Calculated properties

formula  space group  case  theory  remark  result
cubic BAs  F-43m  Ni on B's site, charge -1, 2 unpaired electrons  r²SCAN + T-matrix  not checked against measurements; leaves out scattering by the defect's spin or reorientation  lowest-lying phonon scattering resonance frequency, phase-shift derived, sharp or broad 1.8 THz
the reaction HCOOH* → HCO* + OH* on Ir(111) precovered with 7.8 CO per nm²  -  1.03 nm² cell  r²SCAN+rVV10//rev-vdW-DF2  not checked against measurements; the layer rearranges into a higher form than its reference, and a lower one may exist  reaction energy with each species adsorbed separately 0.38 eV